DFT results

first-order quasi-harmonic phonons in HSE06 (with r²SCAN's k-mesh correction) predicts that GaAlTe$_3$ (Cc) has a fraction of the positive expansion contribution compensated by NTE modes (mode Grüneisen parameter γ$_i$ < 0) at 300 K, calculated with HSE06 of 0.00 %.
first-order quasi-harmonic phonons in HSE06 (with r²SCAN's k-mesh correction) predicts that ZnAlSbTe (R3m) has a fraction of the positive expansion contribution compensated by NTE modes (mode Grüneisen parameter γ$_i$ < 0) at 300 K, calculated with HSE06 of 17 %.
first-order quasi-harmonic phonons in HSE06 (with r²SCAN's k-mesh correction) predicts that CaF2 (Fm-3m) has a fraction of the positive expansion contribution compensated by NTE modes (mode Grüneisen parameter γ$_i$ < 0) at 300 K, calculated with HSE06 of 0.00 %.